Calculated properties

Crystal  Case  Functional  Remark  Result
ZnS in the cubic F-43m structure with 1.56% of the Zn atoms replaced by Ga (4.0×10²⁰ cm⁻³)  periodic charge-neutral doping, pristine r2SCAN lattice constants, SOC not included  TASK on r2SCAN geometries  not checked against measurements  computed mean energy of the majority-spin impurity band in the gap (above the valence band edge) 2.88 eV; computed bottom of the majority-spin impurity band in the gap (above the valence band edge) 2.75 eV; computed top of the majority-spin impurity band in the gap (above the valence band edge) 2.91 eV; filling of the majority-spin impurity band in the gap 100 %; share on Ga of the majority-spin impurity band in the gap 41 %; share on Ga's neighbors of the majority-spin impurity band in the gap 47 %
AlSb (F-43m) with Sn on 6.25% of the Al sites (1.1×10²¹ cm⁻³)  periodic array of neutral dopants, at the undoped r2SCAN+rVV10 lattice, no spin-orbit coupling  TASK on r2SCAN geometries  not checked against measurements  computed mean energy of the majority-spin impurity band in the gap (above the valence band edge) 1.61 eV; computed bottom of the majority-spin impurity band in the gap (above the valence band edge) 1.25 eV; computed top of the majority-spin impurity band in the gap (above the valence band edge) 1.73 eV; filling of the majority-spin impurity band in the gap 90 %; share on Sn of the majority-spin impurity band in the gap 21 %; share on Sn's neighbors of the majority-spin impurity band in the gap 54 %
substitutionally W-doped MgZnO2 (Pmc21), W_Mg on 3.12% of the Mg sites, 6.6×10²⁰ cm⁻³  ordered alloy host, neutral periodic dopants, undoped r2SCAN lattice kept, Wyckoff site symmetry m, no SOC  r2SCAN meta-GGA  not checked against measurements; another form is close in energy, and other methods may prefer it  computed mean energy of the majority-spin impurity band in the gap (above the valence band edge) 2.23 eV; computed bottom of the majority-spin impurity band in the gap (above the valence band edge) 2.11 eV; computed top of the majority-spin impurity band in the gap (above the valence band edge) 2.33 eV; filling of the majority-spin impurity band in the gap 100 %; share on W of the majority-spin impurity band in the gap 64 %; share on W's neighbors of the majority-spin impurity band in the gap 19 %
Ce-doped α-Ga2O3 (R-3c) with 3.12% of the Ga sites substituted (1.3×10²¹ cm⁻³)  periodic charge-neutral doping, pristine r2SCAN lattice constants, SOC not included  r2SCAN meta-GGA  not checked against measurements; dopant states pin the Fermi level, so the carrier count is an estimate; the valence band edge is ill-defined  computed mean energy of the majority-spin impurity band in the gap (above the valence band edge) 0.15 eV; computed bottom of the majority-spin impurity band in the gap (above the valence band edge) 0.01 eV; computed top of the majority-spin impurity band in the gap (above the valence band edge) 0.25 eV; filling of the majority-spin impurity band in the gap 100 %; share on Ce of the majority-spin impurity band in the gap 7 %; share on Ce's neighbors of the majority-spin impurity band in the gap 43 %
γ-InSe (R3m) with 6.25 at.% of the Se sublattice occupied by Br (1.1×10^21 cm^-3)  layered bulk, periodic neutral impurities, site with 3 In neighbors in the layer's upper half (z), cell held at the host r2SCAN+rVV10 lattice, point group 3m at the dopant, SOC neglected  HSE06 on r2SCAN+rVV10 geometries  not checked against measurements; another form is close in energy, and other methods may prefer it; its carriers are neither clearly free nor bound  computed mean energy of the majority-spin impurity band in the gap (above the valence band edge) 1.18 eV; computed bottom of the majority-spin impurity band in the gap (above the valence band edge) 0.65 eV; computed top of the majority-spin impurity band in the gap (above the valence band edge) 1.40 eV; filling of the majority-spin impurity band in the gap 90 %; share on Br of the majority-spin impurity band in the gap 11 %; share on Br's neighbors of the majority-spin impurity band in the gap 37 %
2H-MoTe2 (P63/mmc) with F on 6.25% of the Te sites (1.6×10²¹ cm⁻³)  bulk layered crystal, periodic array of neutral dopants, at the undoped r2SCAN+rVV10 lattice, site symmetry 3m, no spin-orbit coupling  r2SCAN on r2SCAN+rVV10 geometries  not checked against measurements; another form is close in energy, and other methods may prefer it  computed mean energy of the majority-spin impurity band in the gap (above the valence band edge) 0.52 eV; computed bottom of the majority-spin impurity band in the gap (above the valence band edge) 0.09 eV; computed top of the majority-spin impurity band in the gap (above the valence band edge) 0.97 eV; filling of the majority-spin impurity band in the gap 42 %; share on F of the majority-spin impurity band in the gap 1 %; share on F's neighbors of the majority-spin impurity band in the gap 70 %
ZnO (space group P6_3mc) doped with 5.9×10²⁰ cm⁻³ of Mo replacing 1.39% of the Zn atoms  neutral impurities periodically arranged on sites of 3m symmetry, undoped crystal's r2SCAN cell dimensions, no spin-orbit interaction  TASK on r2SCAN geometries  not checked against measurements  computed mean energy of the majority-spin impurity band in the gap (above the valence band edge) 1.00 eV; computed bottom of the majority-spin impurity band in the gap (above the valence band edge) 1.00 eV; computed top of the majority-spin impurity band in the gap (above the valence band edge) 1.01 eV; filling of the majority-spin impurity band in the gap 100 %; share on Mo of the majority-spin impurity band in the gap 70 %; share on Mo's neighbors of the majority-spin impurity band in the gap 19 %
2H-MoSe2 (space group P63/mmc) with Cl replacing 1.56% of the Se atoms (5.0×10²⁰ cm⁻³)  bulk vdW solid, neutral dopant array, undoped-host lattice parameters from r2SCAN+rVV10, site point group 3m, SOC off  TASK on r2SCAN+rVV10 geometries  not checked against measurements; another form is close in energy, and other methods may prefer it; its carriers are neither clearly free nor bound  computed mean energy of the majority-spin impurity band in the gap (above the valence band edge) 1.13 eV; computed bottom of the majority-spin impurity band in the gap (above the valence band edge) 1.02 eV; computed top of the majority-spin impurity band in the gap (above the valence band edge) 1.25 eV; filling of the majority-spin impurity band in the gap 66 %; share on Cl of the majority-spin impurity band in the gap 5 %; share on Cl's neighbors of the majority-spin impurity band in the gap 55 %
2H-MoTe2 (space group P63/mmc) with N replacing 1.56% of the Te atoms (4.1×10²⁰ cm⁻³)  layered bulk, neutral dopants in a periodic supercell, undoped r2SCAN+rVV10 lattice parameters, without SOC  LAK on r2SCAN+rVV10 geometries  not checked against measurements; the valence band edge is ill-defined  computed mean energy of the majority-spin impurity band in the gap (above the valence band edge) 0.07 eV; computed bottom of the majority-spin impurity band in the gap (above the valence band edge) 0.04 eV; computed top of the majority-spin impurity band in the gap (above the valence band edge) 0.11 eV; filling of the majority-spin impurity band in the gap 99 %; share on N of the majority-spin impurity band in the gap 7 %; share on N's neighbors of the majority-spin impurity band in the gap 14 %